Computed values

calcium indium oxide (CaIn2O4) (Fd-3m, No. 227); LDA; shear modulus (Hill average): 39.08 GPa; Young's modulus (Hill average): 107.3 GPa; elastic constant C11: 168.3 GPa; elastic constant C12: 125.9 GPa; elastic constant C44: 58.85 GPa
CsZnP (P-6m2); MACE-MPA-0+D3(BJ) (machine-learned potential); shear modulus (Hill average): 22.78 GPa; Young's modulus (Hill average): 55.66 GPa; elastic constant C11: 98.19 GPa; elastic constant C12: 38.32 GPa; elastic constant C13: 12.23 GPa; elastic constant C33: 32.77 GPa
GeN4SiZn2 (I-4, No. 82); PET-MAD-S 1.6 (machine-learned potential); shear modulus (Hill average): 111.1 GPa; Young's modulus (Hill average): 279.3 GPa; elastic constant C11: 283.8 GPa; elastic constant C12: 140.2 GPa; elastic constant C13: 151.4 GPa; elastic constant C33: 271.8 GPa
Pb2Sn2SeTe3 (R3m); MACE-MPA-0 (machine-learned potential); shear modulus (Hill average): 15.23 GPa; Young's modulus (Hill average): 39.43 GPa; elastic constant C11: 58.21 GPa; elastic constant C12: 21.87 GPa; elastic constant C13: 23.51 GPa; elastic constant C33: 38.88 GPa
MoTa7 (Cmmm, No. 65); EAM (force field); shear modulus (Hill average): 71.65 GPa; Young's modulus (Hill average): 192.0 GPa; Poisson's ratio (Hill average): 0.340; longitudinal speed of sound in a polycrystal: 4.292 km/s; transverse speed of sound in a polycrystal: 2.115 km/s; elastic Debye temperature: 271.5 K
AsGa5InN5 (P3m1, No. 156); PET-OMat-S+D3(BJ) (machine-learned potential); shear modulus (Hill average): 62.49 GPa; Young's modulus (Hill average): 161.6 GPa; elastic constant C11: 216.2 GPa; elastic constant C12: 84.74 GPa; elastic constant C13: 73.84 GPa; elastic constant C33: 279.4 GPa
LaFeGe (I41md); PET-OMat-S (machine-learned potential) (remark: not the ground state); shear modulus (Hill average): 30.38 GPa; Young's modulus (Hill average): 75.84 GPa; elastic constant C11: 84.52 GPa; elastic constant C12: 29.51 GPa; elastic constant C13: 33.15 GPa; elastic constant C33: 91.86 GPa
MgSe5Zn4 (I-4m2, No. 119); PET-MAD-S 1.6 (machine-learned potential); shear modulus (Hill average): 26.74 GPa; Young's modulus (Hill average): 69.52 GPa; elastic constant C11: 100.8 GPa; elastic constant C12: 25.33 GPa; elastic constant C13: 46.56 GPa; elastic constant C33: 82.44 GPa
LaPbSOCl (Pm); SevenNet-0+D3(BJ) (machine-learned potential); shear modulus (Hill average): 13.50 GPa; Young's modulus (Hill average): 36.42 GPa; highest zone-centre vibration of the computed cell: 424.2 cm⁻¹; Poisson's ratio (Hill average): 0.349; longitudinal speed of sound in a polycrystal: 3.204 km/s; transverse speed of sound in a polycrystal: 1.544 km/s
SnTi2V (P4/mmm, No. 123); PET-OMat-S (machine-learned potential); shear modulus (Hill average): 49.28 GPa; Young's modulus (Hill average): 129.4 GPa; elastic constant C11: 152.5 GPa; elastic constant C12: 106.3 GPa; elastic constant C13: 84.11 GPa; elastic constant C33: 183.7 GPa
Br3Cs4Cu (Cmmm, No. 65); BLYP+SOC; shear modulus (Hill average): 4.39 GPa; Young's modulus (Hill average): 11.03 GPa; highest zone-centre vibration of the computed cell: 72.41 cm⁻¹; Poisson's ratio (Hill average): 0.258; longitudinal speed of sound in a polycrystal: 2.062 km/s; transverse speed of sound in a polycrystal: 1.178 km/s
Cs2F5OSb (I4mm, No. 107); PBEsol; shear modulus (Hill average): 5.27 GPa; Young's modulus (Hill average): 14.04 GPa; elastic constant C11: 21.13 GPa; elastic constant C12: 10.93 GPa; elastic constant C13: 10.14 GPa
AlAs4B2In (Pmm2, No. 25); PBEsol; shear modulus (Hill average): 52.51 GPa; Young's modulus (Hill average): 131.6 GPa; Poisson's ratio (Hill average): 0.253; Vickers hardness (empirical estimate): 7.929 GPa; longitudinal speed of sound in a polycrystal: 5.595 km/s; transverse speed of sound in a polycrystal: 3.217 km/s
BAl4AsSb4 (R3m); PET-OMAD-S (machine-learned potential); shear modulus (Hill average): 25.11 GPa; Young's modulus (Hill average): 65.52 GPa; elastic constant C11: 82.12 GPa; elastic constant C12: 39.72 GPa; elastic constant C13: 36.38 GPa; elastic constant C33: 118.5 GPa
As4SnTl2Zn (I-42m, No. 121); PBEsol; shear modulus (Hill average): 25.17 GPa; Young's modulus (Hill average): 65.17 GPa; elastic constant C11: 73.75 GPa; elastic constant C12: 42.64 GPa; elastic constant C13: 41.96 GPa; elastic constant C33: 75.16 GPa
MoTa3W2 (Cmmm, No. 65); EAM (force field); shear modulus (Hill average): 99.04 GPa; Young's modulus (Hill average): 260.0 GPa; highest zone-centre vibration of the computed cell: 222.2 cm⁻¹; energy of mixing from W5Mo and Ta5Mo in the Cmmm structure: -10.43 meV/atom; Poisson's ratio (Hill average): 0.313; longitudinal speed of sound in a polycrystal: 4.681 km/s